Within PBEsol, rhombohedral Ga₄PAs₂Sb (R3m, no. 160) is found to have a volume of 23.4 Å³ per atom. Within r2SCAN+D3(BJ), calcium metagermanate perovskite (Pnma, no. 62) (-0.5% strain applied along the [001] axis) (remark: without LO-TO splitting) is found to have a top optical phonon of 809 cm⁻¹.